VPa2 (P6/mmm, no. 191) was studied in r2SCAN, where its formation energy equals 0.1 eV per atom.

Within r2SCAN+U+rVV10, Be2CoBO3F3 (Cm) is found to have a formation energy of -2.7 eV per atom.